DFT results

## Mg2CdZnS4 (P4/mmm)
LDA results
computed band gap: 0.0 eV

## PbHg2ZnTe4 (Pmm2, #25), +1% biaxial strain in the (001) plane, other dimensions held
PBEsol results
nearest-neighbor distance averaged over all atoms: 2.773 angstrom
d_min(Hg–first shell): 2.819 angstrom
largest Hg–ligand distance in the first coordination shell: 2.964 angstrom